First-principles data

Q: What does rev-vdW-DF2 give for Ni4AlGe (Pmc21)?
A: The mean density of states in a window of roughly ±0.4 eV centred on E$_F$ is 0.520 states/eV per atom.